crystal & space group & system & experimental value & theory & result \\
\hline
WNbSe₂Te₂ & P-6m2, no. 187 & Br at the Se position, 1 of 8 replaced & - & PBE+D3(BJ) & substitution energy 0.93 eV \\
(001)-oriented Ta₃Ge₄Si₂ surface & C2, no. 5 & thickness t = 6.7 Å & - & optB88-vdW & theoretical band gap 0.00 eV \\
W₃TaSe₄Te₄ & P3m1, no. 156 & Sb at the Te position (site 2 of 4), 1 of 12 replaced & - & DFT-LDA & density of states within about 0.4 eV of the Fermi level 0.422 states/eV per atom \\
Al₂ZnO₄ spinel & - & - & formation enthalpy -2071 kJ/mol (298 K) & RPBE & formation energy -2.44 eV/atom \\